First-principles data

BeZnSn2As4 in I-4; DFT-LDA (remark: doubtful: it includes the strain energy of another functional's geometry); formation energy: -0.15 eV per atom
CdNaRbO<sub>2</sub> in #12; MACE-MPA-0 (machine-learned potential); shear modulus (Hill average): 17.55 GPa; Young's modulus (Hill average): 45.14 GPa; Poisson's ratio (Hill average): 0.286; longitudinal speed of sound in a polycrystal: 3.634 km/s; transverse speed of sound in a polycrystal: 1.990 km/s; elastic Debye temperature: 247.8 K
Ca2CdIBr5 in Cm, -1.2% uniaxial strain along [010]; r2SCAN+D3(BJ); volume: 32.5 Å³ per atom
Al<sub>3</sub>La in #221; DFT-LDA (remark: doubtful: it includes the strain energy of another functional's geometry); energy relative to the P63/mmc structure: 143.4 meV/atom
NbZr2C in Cmcm, +1% biaxial strain in the (010) plane; mBEEF; calculated band gap: 0.00 eV
ScCuS2 in P3m1; HSE06 hybrid DFT; lowest optical phonon at the zone centre (negative if imaginary): 94.61 cm⁻¹
BiAlCu<sub>2</sub>O<sub>6</sub> in #146; OFR2; density of states within about 0.2 eV of the Fermi level: 0.529 states/eV per atom; spin polarisation near the Fermi level: -97.31 %; largest spin moment on one atom: 0.640 μB
BePbS2 in Pmc21; r2SCAN meta-GGA (remark: doubtful); hole mass (harmonic mean over directions): 0.922 m_e